{"compound": "reaction Ru(dmpd)2* → Ru(dmpd)* + dmpd* on Ru(0001) precovered with 5.0 O per nm²", "system": "1.59 nm² cell, dmpd: 2,4-dimethylpentadienyl", "method": "harmonic transition-state theory on rev-vdW-DF2", "remark": "this method missed its lab check on clean surfaces' barriers; any barrier to entering the layer is left out; DFT didn't follow the whole path; may be too fast, as any rise to the separated fragments isn't counted", "log10(reaction probability per collision from the gas) at 300 °C, site blocking by the layer ignored": 0.0}
{"compound": "the reaction N2H4* → 2 NH2* on Mo(110) precovered with 2.7 N(CH3)2 per nm²", "system": "1.12 nm² cell", "method": "harmonic transition-state theory on rev-vdW-DF2", "remark": "this method missed its lab check on clean surfaces' barriers; any barrier to entering the layer is left out", "log10(reaction probability per collision from the gas) at 300 °C, site blocking by the layer ignored": 0.0}
{"compound": "reaction Ir(acac)(CO)2* → Ir(acac)(CO)* + CO* on Ir(111) precovered with 5.0 C2H5 per nm²", "system": "1.61 nm² cell, acac: acetylacetonate", "method": "harmonic transition-state theory on RPBE//rev-vdW-DF2", "remark": "may be too fast, as any rise to the separated fragments isn't counted", "log10(reaction probability per collision from the gas) at 300 °C, site blocking by the layer ignored": -24.4}
{"compound": "the reaction Rh(hfac)(CO)2* → Rh(CO)2* + hfac* on Rh(211) precovered with 5.6 CH3 per nm²", "system": "1.78 nm² cell, hfac: hexafluoroacetylacetonate", "method": "harmonic transition-state theory on RPBE//rev-vdW-DF2", "remark": "a lower path may have been missed; only an estimate, as no saddle converged; may be too fast, as any rise to the separated fragments isn't counted; DFT didn't follow the whole path", "log10(reaction probability per collision from the gas) at 300 °C, site blocking by the layer ignored": -33.4}
{"compound": "SiCl4(ads) → SiCl3(ads) + Cl(ads) on Si-terminated TaSi2(10-12) at an Cl precoverage of 7.9 nm⁻²", "system": "1.53 nm² cell", "method": "harmonic transition-state theory on r²SCAN+rVV10//rev-vdW-DF2", "remark": "the same calculation in rev-vdW-DF2 missed its lab check on clean surfaces' barriers; the layer has a lower arrangement that the search missed; the barrier may be too high, as the path starts above the reactants' lowest state; the surface itself rearranges; counts from the reactant's rearranged layer; the top may be too high, as its layer is in a higher form than the reactant's; may include a further rebuilding of the surface; DFT didn't follow the whole path; may be too fast, as any rise to the separated fragments isn't counted", "log10(reaction probability per collision from the gas) at 300 °C, site blocking by the layer ignored": -22.9}